Computed values

MgAgAs-type PtLuSb
functional: r2SCAN+rVV10
remark: without spin-orbit coupling
computed band gap: 0.23 eV